Simulation summary

When Sc4GaN5 in R-3m is calculated with vdW-DF (remark: doubtful: it includes the strain energy of another functional's geometry), the E_f is -1.77 eV atom⁻¹.
When MgCdZnO3 in P3m1 (-0.75% strain applied along the [1-100] axis) is calculated with DD-r²SCANH, the calculated direct gap Eg,dir is 2.288 eV.
We ran MACE-MPA-0 (machine-learned potential) on In2MnZnF6 in Fm-3m and found that its cell volume per atom is 15.6 Å³ per atom.
When Sb2AlNAs2 in P3m1 is calculated with HSE06 hybrid DFT, the electronic DOS in a window of about ±0.2 eV centered on the Fermi energy is 0.340 states/eV per atom.